Simulation summary

TiFe6Sn6 in P6/mmm; DFT (r2SCAN) (remark: not the ground state); N(E) within ~0.4 eV of EF 0.445 states/eV per atom; spin polarization around the Fermi energy -25.12 %; maximum local spin moment 2.659 μ_B
Sn5Ge8Si in Imm2; SG4; N(E) within ~0.4 eV of EF 0.103 states/eV per atom
NbPtCu4 in F-43m, neutral Pt vacancy, 24-atom cell; rev-vdW-DF2 (remark: doubtful: the average over energy may be far from the value at the Fermi level itself, and can even change the other way); N(E) within ~0.4 eV of EF 0.544 states/eV per atom
Mn2Fe5Ni3 in P2/m, neutral nickel vacancy (next to 8 Fe and 4 Ni), 40 atoms per supercell; r2SCAN+rVV10; N(E) within ~0.4 eV of EF 0.658 states/eV per atom; spin polarization around the Fermi energy -53.41 %; net spin magnetic moment per cell 93.93 μ_B; maximum local spin moment 3.525 μ_B
ditungsten boride in I4/mcm, substitutional fluorine impurity at the boron site, 1 out of 8; r2SCAN+SOC; N(E) within ~0.4 eV of EF 0.557 states/eV per atom
TiAl7 in P2/m; DFT (PBEsol); N(E) within ~0.4 eV of EF 0.485 states/eV per atom
Hf6TeS in I222; optPBE-vdW; N(E) within ~0.4 eV of EF 0.758 states/eV per atom; excess enthalpy over a mechanical mixture of I-4 Hf3Te and I-4 Hf3S 23.79 meV/atom
SrAuCuSi2 in I-4m2; rMS-RPBEl; N(E) within ~0.4 eV of EF 0.314 states/eV per atom
Ca4Ga2Al in R-3m; DFT (r2SCAN); N(E) within ~0.4 eV of EF 0.555 states/eV per atom
Pt5SnP in P4/mmm, substitutional iridium impurity at the platinum site (11-fold site), 1 out of 20; hybrid DFT (HSE06); N(E) within ~0.4 eV of EF 0.245 states/eV per atom
Zr2Ti6Si7Ge in Cm, neutral silicon vacancy (site 2 of 5), 32 atoms per supercell; DFT (r2SCAN); N(E) within ~0.4 eV of EF 0.506 states/eV per atom
Ni2As in Fm-3m; HISS; N(E) within ~0.4 eV of EF 0.540 states/eV per atom
MgTi5Ni6 in C2/m, neutral magnesium-on-titanium antisite defect (site 3 of 3), 24 atoms per supercell; hybrid DFT (HSE06); N(E) within ~0.4 eV of EF 0.526 states/eV per atom
Mg3Pd2Ag3 in P-62m, neutral Mg vacancy, 24-atom cell; DFT (PBEsol); N(E) within ~0.4 eV of EF 0.320 states/eV per atom
In5P3As2 in C2/m, Ge substituting for P (site 2 of 2), 1 in 9; DFT (r2SCAN); N(E) within ~0.4 eV of EF 0.465 states/eV per atom
WMo in R3, neutral tungsten vacancy (14-fold site), 32 atoms per supercell; DFT (PBEsol); N(E) within ~0.4 eV of EF 0.633 states/eV per atom
Sc4PdZnAl2 in R-3m, neutral zinc-on-scandium antisite defect (next to 4 Al, 3 Pd and 1 Zn), 32 atoms per supercell; DFT (r2SCAN); N(E) within ~0.4 eV of EF 0.565 states/eV per atom
Hf3ZrCN3 in Pm-3m; SG4; N(E) within ~0.4 eV of EF 0.279 states/eV per atom
Zr3Nb4N7 in Cm, neutral zirconium vacancy (site 3 of 3), 42 atoms per supercell; DFT (PBEsol); N(E) within ~0.4 eV of EF 0.308 states/eV per atom
SrPtCu4 in P-6m2, substitutional europium impurity at the strontium site, 1 out of 6; DFT (PBEsol); N(E) within ~0.4 eV of EF 0.513 states/eV per atom; spin polarization around the Fermi energy 42.93 %; net spin magnetic moment per cell 6.905 μ_B; maximum local spin moment 6.644 μ_B
Sc3Zn4Si2 in P31m, substitutional gallium impurity at the silicon site, 1 out of 6; optB88-vdW; N(E) within ~0.4 eV of EF 0.345 states/eV per atom
Ba5As2 in C2/c, substitutional strontium impurity at the barium site (4-fold site), 10% Sr doping; vdW-DF3-opt2; N(E) within ~0.4 eV of EF 0.957 states/eV per atom
Rb2NaMgF6 in Fm-3m, substitutional scandium impurity at the magnesium site, 1 out of 4; DFT (PBEsol); N(E) within ~0.4 eV of EF 1.287 states/eV per atom
V2CS in R-3m, substitutional iodine impurity at the sulfur site, 1 out of 7; HISS; N(E) within ~0.4 eV of EF 0.308 states/eV per atom
Ta4V2C3 in P3m1; r2SCAN+SOC; N(E) within ~0.4 eV of EF 0.350 states/eV per atom
2H-TaSe2 in P63/mmc, I substituting for Se, 1 in 16; OFR2 (remark: doubtful: the cells may differ in a second way, such as a distortion that only some of them made, so their differences needn't come from the stated change); N(E) within ~0.4 eV of EF 0.522 states/eV per atom
2H-NbS2 in P63/mmc, Br substituting for S, 25% Br; rVV10; N(E) within ~0.4 eV of EF 0.463 states/eV per atom
Sc3Zr in C2/m, substitutional lutetium impurity at the scandium site (site 1 of 3), 1 out of 24; OFR2; N(E) within ~0.4 eV of EF 1.574 states/eV per atom
PbGe3Se6 in Pm; rev-vdW-DF2; N(E) within ~0.4 eV of EF 0.444 states/eV per atom
rock-salt scandium monosulfide in Fm-3m, substitutional lithium impurity at the scandium site, 6.25% Li doping; DFT (r2SCAN); N(E) within ~0.4 eV of EF 0.490 states/eV per atom
Pt5Se7Te3 in P3m1; DFT (LDA); N(E) within ~0.4 eV of EF 0.333 states/eV per atom
Fe3GaSi2 in P6/mmm; optPBE-vdW; N(E) within ~0.4 eV of EF 0.632 states/eV per atom; spin polarization around the Fermi energy -55.53 %; maximum local spin moment 1.406 μ_B